Computed values

| Formula | Symmetry | Case | Functional | Remark | Q at fixed vacancy concentration [eV] |
|---|---|---|---|---|---|
| ruthenium aluminide | Pm$\bar{3}$m, #221 | vacancy-mediated migration of Y, occupying the Al lattice site, associated with a missing Al atom | DFT (r2SCAN) | this method missed its lab check; a structure wasn't relaxed in its final electronic state; an upper bound; the vacancy wasn't relaxed in its final electronic state | 3.11 |